Crystal	Symmetry	Case	Functional	Result
LaSO	Cmce	(110) surface, 10.7 Å film	DFT (LDA)	ionization potential 3.59 eV
Ti2WMoSi4	Pmm2	-	DFT-r2SCAN	formation energy -0.31 eV/atom
Cd1 In1	Cmmm	-	DFT-PBE	density of states at the Fermi level 0.431 states/eV per atom
In4 Ni1	Ccce	(110) facet, 8.3-Å-thick slab	DFT-PBE	surface energy 0.53 J/m2